## Co$_{2}$NiSi [I$\bar{4}$m2, No. 119]
r2SCAN meta-GGA results
E$_{f}$: -0.24 eV/atom

## O$_{5}$OsTl$_{2}$ [Pnma, No. 62]
HSE06 hybrid DFT results
theoretical minimum direct energy gap: 1.82 eV

## Hf$_{13}$N$_{32}$Nb$_{3}$Sc$_{14}$Sr$_{2}$ [R$\bar{3}$m, No. 166]
a learned potential, on a structure that the potential relaxed and DFT didn't results
mean atomic volume of the structure optimised with a machine-learned potential and not with DFT: 11.57 Å3/atom
MLIP formation energy (MLIP-relaxed structure, no DFT relaxation): -1.877 eV/atom
MLIP energy above competing phases (MLIP-relaxed structure, no DFT relaxation): 75 meV atom⁻¹

## Na$_{2}$O$_{3}$V [Cmc2$_{1}$, No. 36]
r2SCAN meta-GGA results
compression modulus: 53 GPa